W(110), with half a layer of O in threefold hollows (2×1), surface W atom (bonded to O and 10 W, and to Cl of the adsorbate; 1.1 Å below the adsorbate-free surface's top heavy atom; one of 2 alike) beside the adsorbed product of the step MoO2Cl2 → MoO2Cl* + Cl*, coverage 0.88 per nm² by r2SCAN on r2SCAN+rVV10 geometries (remark: the product may have lower forms) => Bader charge on W in the ground state 0.43 e, Bader charge on W in the core-hole state, including the charge of the hole -0.12 e
F dopant at the fcc-Cu Σ27[1-10](115) STGB, one solute atom per 1.00 nm² by RPBE (remark: only its sign in r2SCAN was checked against measurements) => effect of solute on work of separation, per solute atom, Rice-Wang (positive = cohesion-enhancing, negative = embrittling), without solute rearrangement to other surface sites -1.73 eV
rutile SnO2 in P42/mnm, S on O's site, net spin 0 μB at charge +6 and 1 μB at charge +5, in a metastable form at charge +5 by HISS (remark: it has rearranged away from the named sites; one charge is never the lowest (negative U); the same atoms are lower as another defect; an unsure charge correction; one vibration describes it poorly; from an extrapolated curve; such barriers missed their lab check, and real ones can be far lower) => Marcus barrier for electron capture in charge state +6 0.18 eV, hole capture barrier from Marcus theory (initial charge state +5) 0.03 eV
HCl-induced splitting of In(OH)2(H2O)-SbH2 (InSb model cluster) at its In–Sb bond under aqueous conditions, 3 further explicit waters, etchant at 1 mol/L, its parts already together, a path on which the metal first binds the new group by ωB97M-V/SMD//B3LYP-D4 (remark: this method missed its lab check; includes the metal's uptake of water; the metal may hold too few waters) => ΔG of the second intermediate vs. separated reactants (bond intact, new ligand other than H2O on the metal, 25 °C) -1.8 kJ mol⁻¹
tantalum nitride in Fm-3m, no. 225, free-standing (110) nanofilm (thickness 0.47 nm), 3 atomic layers, 300 K, current along [1-10] by PBEsol on rescaled r2SCAN geometries (remark: not checked against measurements; functionals differ widely on its moments) => ballistic electrical conductance per unit transverse length 7.64 G₀/nm, ballistic conductance per unit cross-sectional area 1.28 ×10¹⁵ S/m², ballistic conductance per unit area relative to bulk 0.766, conductivity relative to bulk at the same constant relaxation time 0.504
reaction Ru(dmpd)2* → Ru(dmpd)* + dmpd* on Ru(0001) precovered with 3.8 NH per nm², 1.59 nm² cell, dmpd: 2,4-dimethylpentadienyl by rev-vdW-DF2 (remark: this method missed its lab check on clean surfaces' barriers; the path may rise further; only an estimate, as no saddle converged) => activation barrier relative to the adsorbed reactant 0.39 eV
theta-alumina, complex formed by magnesium replacing aluminum and hydrogen at an interstitial site, charge -1, spin 1/2, on the Al site with 6 O at a mean 1.93 Å, about C1 symmetry, nucleus: Al with 4 O at 1.77 to 1.79 Å and 1 H at 1.99 Å, 1.99 Å from the atom with the most spin by HSE06 (remark: this charge is never the stable one; the isotropic part lacks core polarization) => ²⁷Al isotropic hyperfine coupling constant 19.6 MHz, b(²⁷Al) = (A_∥ − A_iso)/2 8.49 MHz
*SiCl3F → *SiCl3 + *F on the Co/Si-terminated CoSi2(110) facet by optB88-vdW//rev-vdW-DF2 (remark: the same calculation in rev-vdW-DF2 missed its lab check; the path may rise further; only an estimate, as no saddle converged) => activation barrier relative to the adsorbed reactant 0.74 eV, E_TS − E(gas-phase reactant) 0.22 eV
TiRu in Pm-3m, no. 221, vacancy-mediated gold diffusion, on Ti's site, paired with a vacancy of Ti, rich limits set by the pure elements or spontaneous vacancies, ignoring other compounds by PBEsol on r2SCAN geometries (remark: the same calculation in r2SCAN missed its lab check; may not be converged with the cell's size; an upper bound; diffusion in real samples may be far faster) => Q with thermal equilibrium vacancies (Ru-rich limit) 5.22 eV, Q with thermal equilibrium vacancies (Ti-rich limit) 6.73 eV
HF-modified monoclinic HfO2(-111) (0.8 HF/nm², starting from the bare surface), recoil ejection of F from the surface, kick along the outward normal to the F atom, which has 2 F-Hf bonds to the surface and lies 0.81 Å below the highest atom, 1.31 nm² cell at 0 K by RPBE on r2SCAN geometries (remark: not checked against measurements) => energy to remove a neutral F atom to infinity without relaxation 7.00 eV
Cu2Al3 in P-3m1, free-standing 2 nm thick (0001) film, 20 atomic layers, both faces Al-terminated and cut 0.95 Å above the next Cu layer by r²SCAN (remark: magnetic here, unlike the bulk, perhaps spuriously) => relaxed interlayer spacing d_1,2 (layers numbered from the top) 0.909 Å, relaxed interlayer spacing d_2,3 (layers numbered from the top) 0.678 Å, relaxed interlayer spacing d_3,4 (layers numbered from the top) 0.984 Å
entrance-channel complex of the gas-phase MoH2Cl2 + BH3 → MoH3Cl + BH2Cl exchange reaction, triplet by ωB97X-D3(BJ) => d(B–Cl) for the bond formed by the reaction 3.76 Å, boron-chlorine bond order from Mayer analysis for the bond that the reaction forms 0.00
zinc-blende GaAs in F-43m, Te on As's site next to a vacancy of Ga, net spin 1 μB at charge -1 and 0 μB at charge -2 by HISS (remark: this method missed its lab check) => ε(−/2−) − E_v 0.70 eV, E_c − ε(−/2−) 1.01 eV
Zr(NMe2)4 adsorbed on bare hexagonal La2O3(0001), coverage 0.83 per nm², intact by rev-vdW-DF2//r2SCAN+rVV10 (remark: not checked against measurements) => adsorption energy E_ads (negative = exothermic) -2.20 eV
bare (001) surface of C54-TiSi2, surface Si atom (bonded to 2 Si and 4 Ti, and to Ru of the adsorbate; level with the adsorbate-free surface's top heavy atom) beside intact adsorbed RuCp2, coverage 0.64 per nm² by r2SCAN ΔSCF on r2SCAN+rVV10 geometries (remark: its lab check passed, but had no case like this; the thin slab distorts; the surface is metastable, as it has a lower form; partly dissociated, with a bond stretched by over 18%; a bond of the surface opens) => E_B(Si 2p3/2) (E_F = 0, calibrated to one experimental line) 99.01 eV, ΔE_B(Si 2p3/2) relative to the substrate line 0.03 eV, initial-state part of BE(Si 2p3/2) − BE(substrate Si 2p3/2) 0.00 eV, final-state component of the Si 2p3/2 CLS (referenced to the substrate line) 0.03 eV
third transition state in the aqueous cleavage of the Ge-N bond of GeF3-NHGe(OH)3 (a cluster model of the oxidised surface of a nitride of Ge) by acid hydrolysis with H3O⁺, 3 further explicit waters, etchant at 1 mol/L, associative path; at this point: H transfer by B3LYP-D4/C-PCM => Ge-N bond distance (bond to the leaving group) 1.948 Å, imaginary frequency magnitude 326 cm-1